Simulation summary

At the r2SCAN level, LuCoGa5 in P4/mmm shows a net magnetic moment of 0.0 μB/atom.

At the BEEF-vdW level, La2TbAl6 in P6/mmm shows a formation energy of -0.5 eV/atom.

At the VASP (PBEsol) level, the Y-segregated Σ11 (113) Pd GB shows a boundary energy of 0.235 J/m², a segregation energy of -0.317 eV per solute, a segregation energy of the least bound solute of -0.317 eV and a boundary expansion of 0.719 Å.

At the VASP (PBEsol with hybrid band edges) level, WSe2:Nb ([Nb] = 10^20.65 cm⁻³, growth temperature 1100 °C, anion share 0.6) (remark: in holes, at the solubility limit) shows a log10 of the doping limit per cm³ of 20.86.

According to r²SCAN+rVV10, ThP2 in Pnma has a density of 7.46 g/cm³, an energy above competing phases of 24 meV/atom, a cohesive energy of 5.73 eV/atom and a states at Fermi level of 0.12 per eV per atom.

At the DFT code (PBEsol) level, TiN: the TiN(001) surface with 2 O and 1 H added, and 1 N removed, structure 85b89c shows an energy from the start of 0.43 eV.

At the a learned potential, on slabs that it relaxed and DFT didn't level, LaGaSi in I4_1md shows a mean surface energy of the equilibrium shape, from slabs that a learned potential relaxed and DFT didn't of 1.16 J/m², a share of the equilibrium shape on its main form of face, from slabs that a learned potential relaxed and DFT didn't of 54 %, a flatness of the equilibrium shape, from slabs that a learned potential relaxed and DFT didn't of 1, an elongation of the equilibrium shape, from slabs that a learned potential relaxed and DFT didn't of 1.02 and a sphericity of the equilibrium shape, from slabs that a learned potential relaxed and DFT didn't of 0.94.

According to VASP (PBEsol with hybrid band edges), (Zn, Te)-codoped GaSb (10^19.65 and 10^17.85 cm⁻³, respectively) grown at 525 °C with anion share 1 under a hydrogen partial pressure of 10^−1 bar and post-annealed at 400 °C (remark: in holes, at the solubility limit) has a log10 of the doping limit per cm³ of 20.34.

At the DFT code (PBEsol) level, Si: silicon with 3 B added and 4 Si removed, in charge state −1, structure 8905aa shows an energy from the start of -1.07 eV.

Measurements on BiOCl (P4/nmm) find a smallest direct gap of 3.5 eV (298 K, optical absorption). According to HSE06, tetragonal BiOCl in P4/nmm has a computed least direct gap of 4.12 eV.

According to r2SCAN, Zr3Co2RuSb3 in I-4m2 has a net magnetic moment of 0.0 μB/atom.

At the r²SCAN+rVV10 level, LiSr2Cu3Se4 in Pmn2_1 shows an energy above competing phases of 30 meV/atom.

At the r²SCAN+rVV10 level, the (011) face of Ra3BiBO3 in Pmn2_1 shows a surface energy of 0.5 J/m2.

According to r2SCAN, Sc2Rh3Si5 in C2/c has a net magnetic moment of 0.0 μB/atom.

According to r²SCAN+D4, the (0001) face of AlGeSe in R-3m has an ionization energy of 4.5 eV.

At the HSE06+D3 level, BiWO4Cl in P4/nmm shows a volume of 16 Å³/atom.

According to our DFT code (r²SCAN), germanium (dopant: gallium, concentration: 10^20.22 atoms/cm³, growth temperature: 800 °C) has a log10 of the holes per cm³ of 20.22, a log10 of the solubility per cm³ of 20.88 and a supersaturation of -0.531 eV.

At the PBE level, the (110) face of TaW in P4/nmm shows a surface energy of 2.9 J/m2.

At the r²SCAN+rVV10 level, ScZrPo2Te2 in P2/m shows a volume of 32 Å³/atom.

According to r²SCAN+rVV10, Cs2ICl in R-3m has a volume of 41 Å³/atom.

At the RPBE level, Au3P2 in R-3m (compare: mixture) shows a volume in RPBE of 20.56 Å³ per atom and a formation energy in RPBE of -0.107 eV per atom.

At the r²SCAN+rVV10 level, BaZrN2 in P4/nmm shows a volume of 18 Å³/atom.

According to RPBE against the same mixture, IrB3S3 in Cm (compare: mixture) has an energy in RPBE above the mixture of its competing phases of 138 meV per atom.

At the r2SCAN level, SrNiGe in Pnma shows a density of 5.38 g/cm³, an energy above competing phases of -33 meV/atom, a cohesive energy of 3.99 eV/atom and a states at Fermi level of 0.54 per eV per atom.